{"compound": "orthorhombic Ni3Co2Th", "space_group": "Cmmm, No. 65", "method": "r2SCAN+DMFT at 600 K with a fixed double counting", "DMFT magnetic-ion character of the band-edge states (lesser of the two edge values, 0 if there is no gap or a broad band defines it) [%]": 0.00, "DMFT average long-lived local moment per Co atom [μB]": 0.47}
{"compound": "orthorhombic Nb5Ge4", "space_group": "Pnma, No. 62", "method": "DFT-r2SCAN", "crystal density [g/cm^3]": 8.32, "E_compound − E_competing phases [meV atom⁻¹]": 49, "cohesive energy [eV atom⁻¹]": 5.75, "DOS at the Fermi level [per eV per atom]": 0.57}